compound, symmetry, functional, remark, result
Br2CuO2Sr2, #139, LDA, -, magnetic moment 0.00 μ_B/atom
Hg3Se2Br2, C2/m, HSE06, -, formation energy per atom -0.48 eV per atom
manganese niobium oxide Mn4Nb2O9, #165, PBEsol, in its own antiferromagnetic order, magnetic moment 0.00 μ_B/atom
cubic Cs2F6KMn, -, revTPSS, -, formation energy per atom -2.70 eV per atom